DFT results

Compound & Space group & Case & Method & DOS within ~0.4 eV of E$_{F}$ [states/eV per atom] & Spin polarization ratio near the Fermi energy [%] & Maximum atom-resolved spin moment [μB] \\
\hline
Fe$_{5}$Ni$_{3}$ & C222 & (001) biaxial strain ε = +2% (a {110} plane of the underlying cubic structure) & LAK & 0.685 & -65.83 & 2.956 \\